Q: What does r2SCAN give for RaGdCuS3 (space group No. 63)?
A: The hole eff. mass (a direction) is 0.62 m_0, the hole effective mass along [001] is 1.8 m_0 and the m_h* along b is 2.8 m_0.